Calculated properties

Calculations on missing O atom near the interface of a SiO₂ film on Si(001) (1.3 Å into the amorphous SiO2 from interface 1, total charge 0, reaction: Si-Si + HF → Si-F + H-Si) with r2SCAN+rVV10 (remark: one path at one site in one model; not checked against measurements) yield an energy of the initial state relative to the neutral site alone and HF in the gas of -0.21 eV, an energy of the transition state relative to the neutral site alone and HF in the gas of 1.26 eV and an energy of the final state relative to the neutral site alone and HF in the gas of -1.67 eV.